| Formula | Space group | Method | Remark | ΔH<sub>f</sub> [eV atom⁻¹] |
|---|---|---|---|---|
| La2Al4SnSi3 | Amm2 | PET-OMat-S (machine-learned potential) | doubtful: it relaxed to a cell whose proportions differ from the given one's by over 8% | -0.3 |
| MnVCo<sub>4</sub>Sn<sub>6</sub> | No. 71 | SevenNet-0 (machine-learned potential) | - | -0.1 |